Computed values

Calculations on LiAg (space group R-3m) with DFT (PBEsol) yield a ΔHf of -0.15 eV atom⁻¹.
With r2SCAN meta-GGA, we obtain for beta-Cr2N a D(E) averaged from about 0.2 eV below to about 0.2 eV above EF of 0.974 states/eV per atom.
Calculations on MgCu2Sn2 (space group C2/m) with AM05 yield a lowest ω_opt(Γ) (< 0 if imaginary) of 95.52 cm⁻¹.
Calculations on SrMoF6 (space group P312) (-0.8% isotropic strain within the (11-20) plane) with mBJ yield a maximum site-projected spin moment of 1.726 μB.
Calculations on Sr2InRh3O8 (space group R3m) with PBE0-1/3 yield a c44 of 5.13 GPa and a Hill-averaged Poisson ratio of 0.408.
Calculations on TiAu4 (space group I4/mmm) with vdW-DF-cx (remark: doubtful: it relaxed to a cell whose proportions differ from the given one's by over 8%) yield a calculated band gap of 0.00 eV.
With DFT (PBEsol), we obtain for PtNiSi4 (space group R-3m) a volume per atom of 14.6 Å3/atom.
Calculations on Cd2ZnS2Te (space group I-4m2) with Stillinger-Weber (force field) (remark: without LO-TO splitting) yield a highest-frequency Γ mode without LO–TO splitting of 422 cm⁻¹.
With r2SCAN meta-GGA, we obtain for AlGaSe5 (space group I-4) (at 2 GPa) a lattice constant a of 7.199 Å, a unit-cell parameter c of 6.366 Å, a crystallographic density Dx of 4.948 g/cc, an avg. NN distance rNN of 2.445 Å, a shortest Al–X distance (X in the first shell) of 2.408 Å and a first-shell Al bond distance (max.) of 2.408 Å.
With HSE06 hybrid DFT, we obtain for AuLaO2 (space group P63/mmc) a calculated direct gap Eg,dir of 1.836 eV.
With DFT (PBEsol), we obtain for HfCuGe (space group P63/mmc) (remark: without LO-TO splitting) a highest-frequency Γ mode without LO–TO splitting of 274 cm⁻¹.
Calculations on V2CdCl6 (space group C2/m) with SOGGA (remark: not the ground state; doubtful: it includes the strain energy of another functional's geometry) yield a ΔHf of -1.09 eV atom⁻¹.